Calculated properties

- monoclinic Na3Y2NpS6 (C2/m): r2SCAN sizes of spin moments (with spin-orbit coupling, Np) 3.47 μB